Calculated properties

r2SCAN run on PtNiLa2N in P4/mmm finished: volume per atom = 19.7 A^3/atom
r2SCAN run on TbNaSi2O6 in P-1 finished: volume per atom = 14.1 A^3/atom
r2SCAN+rVV10 run on Cs6AuH2Br3 in C2/m finished: calculated band gap = 2.92 eV
r2SCAN run on half-Heusler MnCoTe finished: Drude plasma frequency = 3.88 eV, rms Fermi velocity ⟨v_F²⟩^(1/2) = 4.80 ×10⁵ m/s, figure of merit ρ_0λ = 15.7 ×10⁻¹⁶ Ω m², degree of transport spin polarisation = 100 %
r2SCAN run on ZnRh4Hf5 in P4/mmm finished: interband part of Im ε(ω) at a photon energy of 3 eV = 9.0, interband part of Im ε(ω) at a photon energy of 5 eV = 12
r2SCAN run on Np3AgRb4O12 in Im-3m finished: shortest Np–O distance = 1.87 angstrom, shortest Ag–O distance = 2.46 angstrom, shortest Rb–O distance = 3.06 angstrom
r2SCAN run on ZnCr4C2P in P-6m2 finished: total magnetic moment per atom = 0.00 μ_B/atom
r2SCAN run on CuRbF5 in P4/mmm finished: ΔH_f = -1.88 eV per atom
r2SCAN run on Ni2CoTi3 in P4/mmm finished: ΔH_f = -0.35 eV per atom
r2SCAN run on Zn2Zr2Mg in Cmmm finished: L* (CIELAB colour) = 80, CIELAB a* (+ red, − green) = 2, CIELAB b* = 4, C* = 5
r2SCAN run on ordered TiSb0.5P0.5 in R3m finished: density of electronic states at ε_F = 0.19 per eV per atom
r2SCAN run on V2Mo3Cr4 in P-3m1 finished: Bader partial charge averaged over V sites = 0.66 e, Bader partial charge averaged over Mo sites = -0.43 e, Bader partial charge averaged over Cr sites = -0.01 e